Calculated properties

crystal  symmetry  method  volume [Å³ per atom]
tetragonal Ca2Zn3Ga4Ge  P-4m2  DFT-r2SCAN  19.0
triclinic CsMnSeBr6  P1  r2SCAN+U+rVV10  33.6
rhombohedral Na2CuSnBr6  R3  r2SCAN+rVV10  27.6
Ba2N2Se  C2/c  r2SCAN+rVV10  25.5